First-principles data

Compound & Symmetry & Functional & Remark & Energy of mixing from TaFeNiAl and TaFeNiGa in the F-43m structure [meV/atom] \\
\hline
Ta3Fe3Ni3AlGa2 & Imm2 & optB86b-vdW & doubtful: it includes the strain energy of another functional's geometry & -0.465 \\